Simulation summary

Formula  Space group  Case  Theory  Elastic strain energy [meV per atom]  Half-trace of the in-plane stress tensor (compression negative) [GPa]
orthorhombic Be₄SO₃  Amm2  -2% isotropic strain within the (001) plane  r2SCAN  7.853  -7.300